DFT results

Dicarbonyl(methylcyclopentadienyl)(nitrosyl)molybdenum adsorbed on a full inhibitor layer of butanethiol (bound by BuSH → C4H9* + S* + ½ H2; 2.7 per nm²) on clean W(110) surface (1.48 nm² cell) was studied in r²SCAN+rVV10, where its closest approach of the molecule's H to any inhibitor S atom equals 2.69 Å, its height of the precursor's Mo relative to the undisturbed layer's topmost non-H atom equals 1.7 Å and its net molecular charge in the adsorbed state (Bader partitioning) equals -0.02 e.